First-principles data

Zn on Si's site next to a vacancy of Si in diamond cubic Si (space group Fd-3m) (charge -1, spin 1/2, about Cs symmetry, nucleus: Si with 4 Si at 2.36 to 2.38 Å, 4.01 Å from the atom with the most spin) was studied in HSE06, where its site spin magnetisation (Voronoi-cell integration) equals 0.015 electrons, its s-orbital spin population in the atom's PAW sphere equals 0.001 electrons and its atomic p spin population ρp (PAW sphere) equals 0.006 electrons.